{"compound": "Sr2As3P3", "space_group": "Cm", "method": "DFT-r2SCAN", "reflectance (589 nm) [%]": 34.88, "n at 589 nm": 3.735, "extinction coefficient k at 589 nm": 0.723, "n at 193 nm": 1.734, "extinction coefficient k at 193 nm": 2.318}
{"compound": "AuMgPdY", "space_group": "F-43m", "system": "(1 1 0) surface, film thickness 11.9 Å", "method": "optB86b-vdW", "electronic density of states near the Fermi level (within about 0.2 eV) [states/eV per atom]": 0.627}
{"compound": "In₂IrLa", "space_group": "Cmcm", "system": "(0 0 1) surface, film thickness 8.1 Å", "method": "DFT-HSE06", "calculated bandgap [eV]": 0.00}
{"compound": "N₂OTi₂", "space_group": "Cmc2₁", "system": "(0 1 0) surface, film thickness 9.0 Å", "method": "SevenNet-l3i5 (machine-learned potential)", "γ_surf [J m-2]": 1.09}
{"compound": "P₂Pd₇SnTe₂", "space_group": "I4/mmm", "system": "Sb substitutional on Te, 1/4 substitution", "method": "r²SCAN+SOC", "remark": "doubtful: the average over energy may be far from the value at the Fermi level itself, and can even change the other way", "electronic density of states near the Fermi level (within about 0.4 eV) [states/eV per atom]": 0.376}
{"compound": "2H-TaS2", "space_group": "P63/mmc", "system": "As substituting for Ta, 1 in 8", "method": "optB86b-vdW", "remark": "doubtful: the cells may differ in a second way, such as a distortion that only some of them made, so their differences needn't come from the stated change", "electronic density of states near the Fermi level (within about 0.4 eV) [states/eV per atom]": 0.509}
{"compound": "Heusler Co₂GaMn", "system": "As substitutional on Co, 1/16 substitution", "method": "DFT-PBEsol", "unit-cell edge length a [angstrom]": 5.674, "doped-site bond distance d_avg, averaged over the 8 nearest neighbours [angstrom]": 2.532, "lattice volume change on a per-atom basis [%]": 2.204}
{"compound": "Cd₄STe₄Zn", "space_group": "Imm2", "method": "DFT-r2SCAN", "conduction-band effective mass [mₑ]": 0.11}
{"compound": "GaMg₁₄Zn", "space_group": "P-6m2", "method": "DFT-r2SCAN", "unit-cell edge length a [angstrom]": 6.256, "unit cell dimension c [angstrom]": 10.05}
{"compound": "Pb5STe4", "space_group": "C2/m", "system": "(010) surface, 4.5 Å film", "method": "DFT-PBEsol", "electron affinity (EA) [eV]": 3.55}
{"compound": "Ge₂NbRu₃", "space_group": "P4/mmm", "system": "neutral Ge on the Nb site, cell size N_atoms = 24", "method": "DFT-r2SCAN", "electronic density of states near the Fermi level (within about 0.4 eV) [states/eV per atom]": 0.400}
{"compound": "CoP₂Ru", "space_group": "P2₁/m", "method": "vdW-DF-cx", "electronic density of states near the Fermi level (within about 0.4 eV) [states/eV per atom]": 0.467}
{"compound": "AgPt₄", "system": "(101) surface slab, ≈10-Å-thick layer, film plane {531} in the underlying cubic frame, outermost Pt exchanged for Pd", "method": "BEEF-vdW", "calculated bandgap [eV]": 0.00}
{"compound": "NbNiSn", "space_group": "P63/mmc", "system": "neutral Sn-on-Nb antisite, 36-atom cell", "method": "DFT-PBEsol", "electronic density of states near the Fermi level (within about 0.4 eV) [states/eV per atom]": 0.755}
{"compound": "BaCaPt", "space_group": "P4/nmm", "system": "(1 0 0) surface, film thickness 9.4 Å", "method": "optPBE-vdW", "calculated bandgap [eV]": 0.00}
{"compound": "SrPd12", "space_group": "Immm", "method": "HSE12s", "electronic density of states near the Fermi level (within about 0.4 eV) [states/eV per atom]": 0.869}